1. La$_{2}$IrAgZn$_{4}$ (Amm2, no. 38): r2SCAN interband ε$_{2}$ at 0.5 eV 86, interband ε$_{2}$ at 0.75 eV 44, interband ε$_{2}$ at 1 eV 36, interband ε$_{2}$ at 1.25 eV 32, interband ε$_{2}$ at 1.5 eV 25, interband ε$_{2}$ at 2 eV 19
2. Cu$_{2}$NiAsS$_{4}$ (I$\bar{4}$2m, no. 121): r2SCAN stiffness matrix element C$_{11}$ 114 GPa, stiffness matrix element C$_{12}$ 64.1 GPa, stiffness matrix element C$_{13}$ 62.5 GPa, stiffness matrix element C$_{33}$ 97.5 GPa, stiffness matrix element C$_{44}$ 31.0 GPa, stiffness matrix element C$_{66}$ 38.9 GPa
3. KSi2O4(OH) (C2/m): r2SCAN principal component of the electric field gradient at the hydrogen site 0.97 ×10²¹ V/m², H-site field-gradient asymmetry parameter 0.08, magnitude of C$_{Q}$(H) 0.067 MHz, highest nuclear quadrupole resonance frequency of hydrogen 0.052 MHz
4. BaNiPtIn$_{2}$ (P4/nmm, no. 129): r2SCAN Ba 5p orbital occupancy per atom 5.9, occupied Ba 5p band center relative to the Fermi level -13.43 eV, Ni 3d orbital occupancy per atom 9.0, occupied Ni 3d band center relative to the Fermi level -1.35 eV, Pt 5d orbital occupancy per atom 9.2, occupied Pt 5d band center relative to the Fermi level -3.00 eV
5. PrMnGeO$_{5}$ (P$\bar{1}$, no. 2): r2SCAN+U stiffness matrix element C$_{45}$ 7.6 GPa, stiffness matrix element C$_{46}$ -1.2 GPa, stiffness matrix element C$_{56}$ -2.5 GPa
6. Ba$_{2}$LaAu$_{6}$ (P6/mmm, no. 191): r2SCAN interband ε$_{2}$ at 0.5 eV 27, interband ε$_{2}$ at 0.75 eV 22, interband ε$_{2}$ at 1 eV 17, interband ε$_{2}$ at 1.25 eV 17, interband ε$_{2}$ at 1.5 eV 15, interband ε$_{2}$ at 2 eV 9.8
7. Cs$_{4}$Mg$_{2}$PbSn (Amm2, no. 38): r2SCAN average Bader volume of Cs 46.5 Å^3, average Bader volume of Mg 22.0 Å^3, average Bader volume of Pb 79.5 Å^3, average Bader volume of Sn 78.6 Å^3
8. CaLaIn$_{2}$ (Fm$\bar{3}$m, no. 225): r2SCAN average volume per atom 29.8 A^3/atom